DFT results

Task: estimate the RPBE adsorption energies and vibrations in a desorption rate by detailed balance result for the (111) surface of palladium strained by −1.7% and held at 180 °C.
Answer: desorption temperature (Td) 481 K